When Cu2CoPbSe4 [Fmm2] is calculated with DFT-HSE06, the theoretical energy band gap is 0.00 eV.
When a La_Sc center (next to 1 Co, 4 Rh, 6 Sc and 3 Zn) in rhombohedral CoRh2Sc4Zn [R-3m, rhombohedral] (1-in-16 replacement) is calculated with MS0 (remark: doubtful: it includes the strain energy of another functional's geometry), the substitution energy E_sub is 1.30 eV.